At the DD-RSH-CAM level, an indium-on-carbon substitution in 3C-carborundum [F-43m] shows a distance from the In atom to its nearest neighbour, Si (charge +5) of 2.47 Å, a displacement of the In atom from the lattice site (charge +5) of 0.13 Å, a distance from the In atom to its nearest neighbour, Si (charge +4) of 2.40 Å, a displacement of the In atom from the lattice site (charge +4) of 0.16 Å, a distance from the In atom to its nearest neighbour, Si (charge +3) of 2.36 Å and a displacement of the In atom from the lattice site (charge +3) of 0.15 Å.